Computed values

* rhombohedral Mg2Pd3P (R-3m): DFT (r2SCAN) ħω_p 5.10 eV, root-mean-square Fermi velocity 5.63 ×10⁵ m/s, product of resistivity and mean free path 11.7 ×10⁻¹⁶ Ω m², minimum unscreened plasma frequency 4.44 eV, ωp,max 6.21 eV, ρλ along the most favorable axis 8.77 ×10⁻¹⁶ Ω m²
* Ir2Zn11 (I-43m): DFT (r2SCAN) real dielectric function ε1(633 nm) 8.5, imaginary dielectric function ε2(633 nm) 30
* orthorhombic Ti3Si (Pmmn): DFT (r2SCAN) ρλ product along the least favorable axis 23.0 ×10⁻¹⁶ Ω m²
* orthorhombic Sc2SnSe (Pmmn): hybrid DFT (HSE06) computed energy band gap 0.00 eV
* orthorhombic VMnB3 (Cmcm): DFT (r2SCAN) DOS at the Fermi level 0.33 per eV per atom
* Tl2CuCl3F (Immm): r2SCAN+U occupation n_6s per Tl atom 1.9, normalized first moment of the occupied Tl 6s projected density of states about the VBM -3.23 eV, occupation n_6p per Tl atom 0.6, normalized first moment of the occupied Tl 6p projected density of states about the VBM -2.53 eV, occupation n_3d per Cu atom 9.2, normalized first moment of the occupied Cu 3d projected density of states about the VBM -3.92 eV
* NiHg (Pm-3m): DFT (r2SCAN) elastic shear modulus 26.7 GPa, Young's modulus (Y) 75.3 GPa, negative ratio of transverse to axial strain 0.41, theoretical density 14.3 g/cc, K 142 GPa, A^U 17; vs observed: NiHg (AuCu (L1_0) type, P4/mmm): density = 15.4 g/cm³ (X-ray density, X-ray diffraction)
* Mg2Ag3 (I4/mmm): DFT (r2SCAN) electric field gradient Vzz at Mg 0.17 ×10²¹ V/m², EFG asymmetry parameter η at the Mg site 0.00, magnitude of CQ(Mg) 0.827 MHz, maximum magnesium nuclear quadrupole resonance (NQR) frequency 0.248 MHz
* skutterudite Rh2Ge3S3: r2SCAN shifted to the HSE06 gap real part of the refractive index at 589 nm with the electric field perpendicular to c 4.21, refractive index at 589 nm for light polarized along c 4.13
* Sc6Co7Al16 (Fm-3m): DFT (r2SCAN) real dielectric function ε1(633 nm) 5.0, imaginary dielectric function ε2(633 nm) 17
* tetragonal Pt5CuZn4 (P4/mmm): DFT (r2SCAN) interband part of Im ε(ω) at a photon energy of 0.5 eV 26, interband part of Im ε(ω) at a photon energy of 0.75 eV 21, interband part of Im ε(ω) at a photon energy of 1 eV 17, interband part of Im ε(ω) at a photon energy of 1.25 eV 14, interband part of Im ε(ω) at a photon energy of 1.5 eV 15, interband part of Im ε(ω) at a photon energy of 2 eV 16
* tetragonal ordered BaZr0.125Ti0.875O3 (I4mm): r2SCAN shifted to the HSE06 gap direct absorption edge (α = 1 μm⁻¹) 3.78 eV, computed absorption onset relative to the band gap 0.43 eV, direct absorption edge (α = 10 μm⁻¹) 4.32 eV, absorption coefficient at 589 nm from direct transitions 0.00 per μm, ideal solar cell efficiency for a 0.5 μm thick absorber with direct absorption only 0.3 %